Calculated properties

a-SiCN:H with 39 at.% H (modeled as Si36N22C28H54), one N2 molecule, transition-state structure in one cell's limiting constriction, whose centre lies 2.04 Å from the nearest atom of the undistorted network, shortest contact 2.09 Å from guest N to host H
functional: r²SCAN+rVV10
remark: the glass is a bond-switching model; the top is approximate, as no saddle converged
Bader charge of the molecule: -0.05 e
bond length in the molecule: 1.113 Å
largest displacement of an atom of the glass: 0.55 Å
strain energy of the glass: 0.19 eV

hydrogenated amorphous silicon, with 10% H (modelled as H12Si108), one CH4 molecule, at one cell's bottleneck, in a ring of 16 Si atoms, centred 1.46 Å from the nearest atom of the undisturbed glass, closest contact H to H 1.82 Å, at the transition state
functional: r²SCAN+rVV10
remark: a learned potential made the glass
Bader charge of the molecule: -0.05 e
longest bond length in the molecule: 1.088 Å
largest displacement of an atom of the glass: 0.92 Å
strain energy of the glass: 1.13 eV